Calculated properties

Within ωB97M-V//ωB97X-D3(BJ), gaseous SiMe4 (name: tetramethylsilane) is found to have a C 2p AO contribution to the ionized MO (vertical ionization) of 68 %, a Si 3p AO contribution to the ionized MO (vertical ionization) of 16 %, a H 1s AO contribution to the ionized MO (vertical ionization) of 11 % and an rms radius of the hole orbital for vertical ionization of 2.0 Å. Within ωB97M-V//ωB97X-D3(BJ), gaseous Pd(acac)2 (name: bis(acetylacetonato)palladium) is found to have a C 2p AO contribution to the ionized MO (vertical ionization) of 41 %, an O 2p AO contribution to the ionized MO (vertical ionization) of 38 %, a Pd 4d AO contribution to the ionized MO (vertical ionization) of 17 % and an rms radius of the hole orbital for vertical ionization of 2.3 Å. Within ωB97M-V//ωB97X-D3(BJ), gaseous BMe3(NCMe) (name: (acetonitrile)trimethylboron) is found to have a C 2p AO contribution to the ionized MO (vertical ionization) of 65 %, a B 2p AO contribution to the ionized MO (vertical ionization) of 16 %, a H 1s AO contribution to the ionized MO (vertical ionization) of 14 % and an rms radius of the hole orbital for vertical ionization of 1.8 Å. Within ωB97M-V//ωB97X-D3(BJ), gaseous SiH3Et (name: ethylsilane) is found to have a C 2p AO contribution to the ionized MO (vertical ionization) of 52 %, a H 1s AO contribution to the ionized MO (vertical ionization) of 25 %, a Si 3p AO contribution to the ionized MO (vertical ionization) of 20 % and an rms radius of the hole orbital for vertical ionization of 1.7 Å. gaseous Si(iBu)F3 (name: trifluoro(isobutyl)silane) was studied in ωB97M-V//ωB97X-D3(BJ), where its C 2p AO contribution to the ionized MO (vertical ionization) equals 69 %, its H 1s AO contribution to the ionized MO (vertical ionization) equals 13 %, its F 2p AO contribution to the ionized MO (vertical ionization) equals 8 % and its rms radius of the hole orbital for vertical ionization equals 1.9 Å. gaseous GeCl3(OSiMe3) (name: trichloro(trimethylsiloxy)germane) was studied in ωB97M-V//ωB97X-D3(BJ), where its C 2p AO contribution to the ionized MO (vertical ionization) equals 54 %, its O 2p AO contribution to the ionized MO (vertical ionization) equals 23 %, its Si 3p AO contribution to the ionized MO (vertical ionization) equals 8 %, its H 1s AO contribution to the ionized MO (vertical ionization) equals 6 % and its rms radius of the hole orbital for vertical ionization equals 2.0 Å. gaseous CH3CHFCH3 (name: 2-fluoropropane) was studied in ωB97M-V//ωB97X-D3(BJ), where its C 2p AO contribution to the ionized MO (vertical ionization) equals 38 %, its H 1s AO contribution to the ionized MO (vertical ionization) equals 30 %, its F 2p AO contribution to the ionized MO (vertical ionization) equals 29 % and its rms radius of the hole orbital for vertical ionization equals 1.6 Å. Within ωB97M-V//ωB97X-D3(BJ), gaseous InMe2(iPr) (name: isopropyldimethylindium) is found to have a C 2p AO contribution to the ionized MO (vertical ionization) of 67 %, a H 1s AO contribution to the ionized MO (vertical ionization) of 14 %, an In 5p AO contribution to the ionized MO (vertical ionization) of 11 % and an rms radius of the hole orbital for vertical ionization of 2.1 Å. gaseous Co(acac)3 (name: tris(acetylacetonato)cobalt) was studied in ωB97M-V//ωB97X-D3(BJ), where its C 2p AO contribution to the ionized MO (vertical ionization) equals 56 %, its O 2p AO contribution to the ionized MO (vertical ionization) equals 38 % and its rms radius of the hole orbital for vertical ionization equals 1.8 Å. Within ωB97M-V//ωB97X-D3(BJ), gaseous Hf(CH2SiMe3)Cl3 (name: trichloro(trimethylsilylmethyl)hafnium) is found to have a C 2p AO contribution to the ionized MO (vertical ionization) of 72 %, a Hf 5d AO contribution to the ionized MO (vertical ionization) of 10 %, a Si 3p AO contribution to the ionized MO (vertical ionization) of 5 % and an rms radius of the hole orbital for vertical ionization of 2.0 Å. Within ωB97M-V//ωB97X-D3(BJ), gaseous Ta(tBu)F4 (name: (tert-butyl)tetrafluorotantalum) is found to have a C 2p AO contribution to the ionized MO (vertical ionization) of 51 %, a Ta 5d AO contribution to the ionized MO (vertical ionization) of 19 %, a H 1s AO contribution to the ionized MO (vertical ionization) of 18 %, a Ta 6s AO contribution to the ionized MO (vertical ionization) of 5 % and an rms radius of the hole orbital for vertical ionization of 1.8 Å. gaseous (CH2SiH3)2 (name: 1,4-disilabutane) was studied in ωB97M-V//ωB97X-D3(BJ), where its C 2p AO contribution to the ionized MO (vertical ionization) equals 54 %, its Si 3p AO contribution to the ionized MO (vertical ionization) equals 23 %, its H 1s AO contribution to the ionized MO (vertical ionization) equals 19 % and its rms radius of the hole orbital for vertical ionization equals 2.0 Å.